L12 Pd₃Ti (Pm3̄m, No. 221) (biaxially strained by -1.2% in the (111) plane) was studied in DFT (r2SCAN), where its total energy per atom referenced to zero strain equals 5.466 meV/atom and its mean in-plane stress (negative in compression) equals -5.121 GPa.
AlFe₄Hf₃ (R3̄m, No. 166) was studied in v2-sregTM, where its DOS near EF (about ±0.2 eV) equals 0.674 states/eV per atom.
Pb₆S₅Se (C2/m, No. 12) (under uniaxial strain of -1.6% in the [100] direction) was studied in mBEEF, where its computed band gap Eg equals 0.65 eV.
Within DFT (r2SCAN), Hg₂CdZn₃S₆ (P1, No. 1) is found to have a formation energy per atom of -0.70 eV atom⁻¹.